DFT results

aluminum orthovanadate [No. 2], fluorine-for-oxygen substitution, site 2i at 0.25 0.8 0.53 by r²SCAN with HSE06 band edges (remark: further charges may be stable) → no. of unpaired electrons for defect charge +1 0.00, no. of unpaired electrons for defect charge 0 1
monoclinic aluminium niobate (010) surface [No. 12], AlNbO4-terminated, with AlNbO4 beneath, from the bulk band edges by r²SCAN → conduction band minimum below the vacuum level 3.27 eV
Ba2SiSe4 [No. 11], neutral vacant selenium site, site 4f at 0.01 0.51 0.28, Se-rich by r²SCAN+rVV10 → unrelaxed formation energy E_f 3.17 eV, total magnetic moment change ΔM 0.0 μB
Aurivillius-phase SBT [No. 36], nitrogen-for-oxygen substitution, site 8b at 0.16 0.32 0.48 by r²SCAN with HSE06 band edges (remark: further charges may be stable) → 300 K emission peak width (FWHM) for capture of a CBM electron by the 0 charge state 0.66 eV
CdZn4Te4S [Imm2], V on Zn's site, site 4d at 0 0.41 0.05 by HSE → donor level (0/+) above E_v 0.67 eV, donor ionization energy (0/+) 1.34 eV
polar orthorhombic hafnium dioxide [No. 29], aluminum-for-hafnium substitution by HSE (remark: shallow levels aren't counted) → lowest stable net charge -1 e
YFe2Al10 [Cmcm], dilute Si solute by r²SCAN (remark: it replaces Al) → enthalpy of solution at saturation 0.11 eV, volume change ΔV -5.0 Å³ per solute atom
ScInF6 (01-12) surface [No. 148], terminated by half a plane of F, with 2 F and ScIn beneath by r²SCAN → height of occupied surface states above the valence-band maximum (VBM) 1.09 eV, onset of empty surface states below the bulk CB edge 0.54 eV, directionally averaged tensile surface stress 0.3 N/m
sulvanite Cu3NbTe4, copper interstitial by r²SCAN+rVV10 with HSE06 band edges → no. of unpaired electrons for defect charge +1 0.00, no. of unpaired electrons for defect charge 0 1
layered monoclinic germanium(IV) sulfide, sulfur-on-germanium antisite, site 4e at 0.34 0.5 0.7 by HSE (remark: further charges may be stable) → double donor level (+/2+) above E_v 0.04 eV, double donor level (+/2+) below E_c 3.43 eV, donor level (0/+) above E_v 1.25 eV, donor ionization energy (0/+) 2.21 eV, transition level (2-/0) above E_v 2.48 eV, transition level (2-/0) below E_c 0.99 eV
gallium orthoniobate [No. 12], silicon-for-gallium substitution by r²SCAN with HSE06 band edges (remark: further charges may be stable) → donor level (0/+) above E_v 4.46 eV, donor ionization energy (0/+) 0.66 eV
stannite Cu2ZnGeS4 [I-42m], Ge on Zn's site by r²SCAN with HSE06 band edges (remark: further charges may be stable) → 0–0 transition energy for electron capture starting from charge state +1 1.02 eV, Franck-Condon shift d_FC for capture of an electron by a center of charge +1 0.28 eV, average phonon energy for electron capture in charge state +1 34 meV, lower bound to the Huang-Rhys S factor for electron capture at a centre in charge state +1 8.2, classical nonradiative multiphonon (NMP) barrier for electron capture in charge state +1 0.49 eV, peak emission energy E_em for electron capture at charge +1 (if radiative) 0.74 eV